First-principles data

Compound; Space group; System; Functional; Result
Zr-Rh-Cu compound ZrRhCu2; I4/mmm; start: PBEsol; G0W0 from PBEsol; "lifetime of electrons at 2 eV by G0W0 from PBEsol 12.01 fs; inelastic mean free path of electrons at 2 eV by G0W0 from PBEsol 3.0 nm; lifetime of holes at 2 eV by G0W0 from PBEsol 14.6 fs; inelastic mean free path of holes at 2 eV by G0W0 from PBEsol 3.4 nm; inelastic mean free path of electrons at 5 eV by G0W0 from PBEsol 1.1 nm"
D03 NbTi3; -; start: PBEsol; G0W0 from PBEsol; "lifetime of electrons at 2 eV by G0W0 from PBEsol 3.36 fs; inelastic mean free path of electrons at 2 eV by G0W0 from PBEsol 1.5 nm; lifetime of holes at 2 eV by G0W0 from PBEsol 2.2 fs; inelastic mean free path of holes at 2 eV by G0W0 from PBEsol 0.7 nm; inelastic mean free path of electrons at 5 eV by G0W0 from PBEsol 0.5 nm"
Li-Cd-In compound Li4CdIn3; P-4m2; start: PBEsol; G0W0 from PBEsol; "lifetime of electrons at 2 eV by G0W0 from PBEsol 17.2 fs; inelastic mean free path of electrons at 2 eV by G0W0 from PBEsol 12.2 nm; lifetime of holes at 2 eV by G0W0 from PBEsol 7.2 fs; inelastic mean free path of holes at 2 eV by G0W0 from PBEsol 4.9 nm; inelastic mean free path of electrons at 5 eV by G0W0 from PBEsol 2.1 nm"
Rh-Au-Sn compound RhAuSn2; P-3m1; start: PBEsol; G0W0 from PBEsol; "lifetime of electrons at 2 eV by G0W0 from PBEsol 8.9 fs; inelastic mean free path of electrons at 2 eV by G0W0 from PBEsol 7.8 nm; lifetime of holes at 2 eV by G0W0 from PBEsol 6.7 fs; inelastic mean free path of holes at 2 eV by G0W0 from PBEsol 1.6 nm; inelastic mean free path of electrons at 5 eV by G0W0 from PBEsol 2.3 nm"
CoRu3; P63/mmc; start: PBEsol; G0W0 from PBEsol; "lifetime of electrons at 2 eV by G0W0 from PBEsol 4.5 fs; inelastic mean free path of electrons at 2 eV by G0W0 from PBEsol 2.28 nm; lifetime of holes at 2 eV by G0W0 from PBEsol 5.4 fs; inelastic mean free path of holes at 2 eV by G0W0 from PBEsol 1.4 nm; inelastic mean free path of electrons at 5 eV by G0W0 from PBEsol 1.8 nm"
half-Heusler CoMnSb; -; -; G0W0 from PBEsol; "lifetime of electrons at 2 eV by G0W0 from PBEsol 4.2 fs; inelastic mean free path of electrons at 2 eV by G0W0 from PBEsol 1.7 nm; inelastic mean free path of electrons at 5 eV by G0W0 from PBEsol 1.3 nm; lifetime of holes at 2 eV by G0W0 from PBEsol 2.5 fs; inelastic mean free path of holes at 2 eV by G0W0 from PBEsol 0.4 nm; ratio of majority to minority electrons' paths at 2 eV by G0W0 from PBEsol 2.8"
eta carbide (CFe2); -; -; G0W0 from PBEsol; "lifetime of electrons at 2 eV by G0W0 from PBEsol 3.9 fs; inelastic mean free path of electrons at 2 eV by G0W0 from PBEsol 1.3 nm; inelastic mean free path of electrons at 5 eV by G0W0 from PBEsol 0.8 nm; lifetime of holes at 2 eV by G0W0 from PBEsol 2.7 fs; inelastic mean free path of holes at 2 eV by G0W0 from PBEsol 0.5 nm; ratio of majority to minority electrons' paths at 2 eV by G0W0 from PBEsol 3.4"
Cu3Au-type Ir3Ti; -; start: PBEsol; G0W0 from PBEsol; "lifetime of electrons at 2 eV by G0W0 from PBEsol 14.7 fs; inelastic mean free path of electrons at 2 eV by G0W0 from PBEsol 4.5 nm; lifetime of holes at 2 eV by G0W0 from PBEsol 5.1 fs; inelastic mean free path of holes at 2 eV by G0W0 from PBEsol 1.9 nm; inelastic mean free path of electrons at 5 eV by G0W0 from PBEsol 1.2 nm"
Rh-Co-Al compound Rh2CoAl; Fm-3m; -; G0W0 from PBEsol; "lifetime of electrons at 2 eV by G0W0 from PBEsol 3.4 fs; inelastic mean free path of electrons at 2 eV by G0W0 from PBEsol 3.4 nm; inelastic mean free path of electrons at 5 eV by G0W0 from PBEsol 1.9 nm; lifetime of holes at 2 eV by G0W0 from PBEsol 2.8 fs; inelastic mean free path of holes at 2 eV by G0W0 from PBEsol 0.7 nm; ratio of majority to minority electrons' paths at 2 eV by G0W0 from PBEsol 5.4"
Li3ScAs2; P-3m1; start: PBEsol; G0W0 from PBEsol; "lifetime of electrons at 2 eV by G0W0 from PBEsol 10.2 fs; inelastic mean free path of electrons at 2 eV by G0W0 from PBEsol 2.06 nm; lifetime of holes at 2 eV by G0W0 from PBEsol 13.9 fs; inelastic mean free path of holes at 2 eV by G0W0 from PBEsol 5.9 nm; inelastic mean free path of electrons at 5 eV by G0W0 from PBEsol 1.2 nm"
thorium zinc telluride Th2Zn2Te; R-3m; start: PBEsol; G0W0 from PBEsol; "lifetime of electrons at 2 eV by G0W0 from PBEsol 6.7 fs; inelastic mean free path of electrons at 2 eV by G0W0 from PBEsol 0.5 nm; lifetime of holes at 2 eV by G0W0 from PBEsol 2.2 fs; inelastic mean free path of holes at 2 eV by G0W0 from PBEsol 1.07 nm; inelastic mean free path of electrons at 5 eV by G0W0 from PBEsol 0.3 nm"
Co-Ru-Al compound Co2RuAl; Fm-3m; -; G0W0 from PBEsol; "lifetime of electrons at 2 eV by G0W0 from PBEsol 3.6 fs; inelastic mean free path of electrons at 2 eV by G0W0 from PBEsol 3.6 nm; inelastic mean free path of electrons at 5 eV by G0W0 from PBEsol 1.1 nm; lifetime of holes at 2 eV by G0W0 from PBEsol 3.6 fs; inelastic mean free path of holes at 2 eV by G0W0 from PBEsol 0.7 nm; ratio of majority to minority electrons' paths at 2 eV by G0W0 from PBEsol 4.8"
Rh-Fe-Al compound Rh2FeAl; Fm-3m; -; G0W0 from PBEsol; "lifetime of electrons at 2 eV by G0W0 from PBEsol 2.8 fs; inelastic mean free path of electrons at 2 eV by G0W0 from PBEsol 3.0 nm; inelastic mean free path of electrons at 5 eV by G0W0 from PBEsol 1.3 nm; lifetime of holes at 2 eV by G0W0 from PBEsol 6.2 fs; inelastic mean free path of holes at 2 eV by G0W0 from PBEsol 1.5 nm; ratio of majority to minority electrons' paths at 2 eV by G0W0 from PBEsol 5.4"